DFT results

We ran DFT-r2SCAN on Zr2(PO4)3 (Pbcn) and found that its energy of formation is -2.80 eV/atom.
We ran DFT-r2SCAN on intermetallic La3Ir7Zn2 (R-3m) and found that its energy of formation is -0.68 eV/atom.
We ran DFT-r2SCAN on intermetallic Y2Rh3PtGa4 (P-4m2) and found that its energy of formation is -0.91 eV/atom.
When KAgPuTeSe2 (P21/m) is calculated with r2SCAN+rVV10, the energy of formation is -1.21 eV/atom.
We ran DFT-r2SCAN on K2U3O8(TeO3)2 (P-1) and found that its energy of formation is -2.57 eV/atom.
When RbNbO3 (P4mm) is calculated with DFT-r2SCAN, the energy of formation is -2.71 eV/atom.
We ran DFT-r2SCAN on intermetallic MnCoRhZn (F-43m) and found that its energy of formation is -0.24 eV/atom.
When intermetallic Ti6TaIn5 (Cmmm) is calculated with DFT-r2SCAN, the energy of formation is -0.20 eV/atom.
We ran DFT-r2SCAN on yttrium iron carbide (Y2Fe17C2) (C2/m) and found that its energy of formation is -0.04 eV/atom.
When antiperovskite Sc3InC is calculated with DFT-r2SCAN, the energy of formation is -0.81 eV/atom.
We ran r2SCAN+rVV10 on BaAlSbS4 (P21/m) and found that its energy of formation is -1.29 eV/atom.
We ran r2SCAN+rVV10 on Ra2PI (R-3m) and found that its energy of formation is -1.57 eV/atom.